DFT results

| compound | symmetry | case | functional | remark | formation energy [eV] |
|---|---|---|---|---|---|
| intermetallic Nb3Ru | No. 123 | neutral point defect V(Ru), 32-atom cell, Ru-rich | HSE06 hybrid DFT | doubtful: it includes the strain energy of another functional's geometry | 4.16 |
| W3MoSe2Te6 | P-6m2 | neutral Te vacancy (site 1 of 3), 36-atom cell, from the pure elements | rVV10 | - | 2.27 |
| MgAc2O4 (magnesium actinium oxide) | No. 139 | neutral point defect V(O) (next to 2 Mg), 35-atom cell, from the pure elements | HSE06 hybrid DFT | doubtful: it includes the strain energy of another functional's geometry | 6.37 |
| SrMg5Y4 | P4/mmm | neutral Mg vacancy (site 3 of 3), 40-atom cell, from the pure elements | HSE06 hybrid DFT | doubtful: it includes the strain energy of another functional's geometry | 1.80 |
| intermetallic BaCaZn2Sn2 | No. 164 | neutral point defect Sn(Zn), 24-atom cell, from the pure elements | DFT (PBEsol) | doubtful: it relaxed to a cell whose proportions differ from the given one's by over 8% | 0.39 |
| Pt3TeS2Se3 | No. 156 | neutral point defect V(Se) (site 1 of 3), 36-atom cell, from the pure elements | rVV10 | - | 1.28 |
| Ba2SrIn | P4mm | neutral Sr vacancy, 32-atom cell, from the pure elements | DFT (PBEsol) | - | 1.63 |
| intermetallic ZrRhPdAu | No. 47 | neutral point defect V(Pd), 32-atom cell, from the pure elements | HSE06 hybrid DFT | doubtful: it includes the strain energy of another functional's geometry | 2.47 |
| BaAg2GeS4 | I222 | neutral S vacancy, 32-atom cell, from the pure elements | DFT (PBEsol) | - | 1.66 |
| Al3BN2P2 | No. 156 | neutral point defect V(N) (next to 1 B), 32-atom cell, from the pure elements | r²SCAN+rVV10 | - | 5.13 |
| LaNiRuGe2 (lanthanum nickel ruthenium germanide) | No. 119 | neutral point defect La(Ru), 25-atom cell, from the pure elements | HSE06 hybrid DFT | doubtful: it includes the strain energy of another functional's geometry | 2.23 |
| Zr2Ta4C5Si | No. 6 | neutral point defect V(C) (site 1 of 5), 24-atom cell, from the pure elements | r²SCAN+SOC | doubtful: it includes the strain energy of another functional's geometry | 0.68 |
| Y6RhTe2 (yttrium rhodium telluride) | No. 157 | neutral point defect Rh(i), 27-atom cell, from the pure elements | PET-MAD-S 1.6 (machine-learned potential) | - | 0.26 |
| TaW3MoN5 (tantalum tungsten molybdenum nitride) | No. 156 | neutral point defect O(i), 40-atom cell, from the pure elements | DFT (PBEsol) | - | 3.77 |
| LaY3As4 (lanthanum yttrium arsenide) | No. 65 | neutral point defect V(Y) (site 1 of 2), 48-atom cell, from the pure elements | DFT-LDA | doubtful: it includes the strain energy of another functional's geometry | 6.79 |
| intermetallic Ni4AuGa3 | No. 123 | neutral point defect Au(Ga) (site 1 of 3), 32-atom cell, from the pure elements | MS-PBEl | doubtful: it includes the strain energy of another functional's geometry | 0.76 |